DFT results

We ran transition-state theory on PBE0-D3(BJ) on the gas-phase reaction GaCl2(NHEt) → GaCl2(NH2) + C2H4 (remark: not checked against measurements) and found that its log10 k∞ (s⁻¹) at 200 °C is -19.0, its log10 k∞ (s⁻¹) at 300 °C is -13.4 and its log10 k∞ (s⁻¹) at 400 °C is -9.4.
When the gas-phase reaction SiH3(OEt) → SiH3(OH) + C2H4 is calculated with transition-state theory on r2SCAN-D4//PBE0-D3(BJ) (remark: not checked against measurements), the log10 k∞ (s⁻¹) at 200 °C is -13.4, the log10 k∞ (s⁻¹) at 300 °C is -8.6 and the log10 k∞ (s⁻¹) at 400 °C is -5.2.
We ran transition-state theory on r2SCAN-D4//PBE0-D3(BJ) on the gas-phase reaction GaH2(SMe) → GaH + MeSH (remark: not checked against measurements) and found that its log10 k∞ (s⁻¹) at 200 °C is -9.4, its log10 k∞ (s⁻¹) at 300 °C is -5.4 and its log10 k∞ (s⁻¹) at 400 °C is -2.6.
When the gas-phase reaction AlH2(iBu) → AlH + isobutane is calculated with transition-state theory on CCSD(T)//PBE0-D3(BJ) (remark: not checked against measurements), the log10 k∞ (s⁻¹) at 200 °C is -18.9, the log10 k∞ (s⁻¹) at 300 °C is -13.1 and the log10 k∞ (s⁻¹) at 400 °C is -9.1.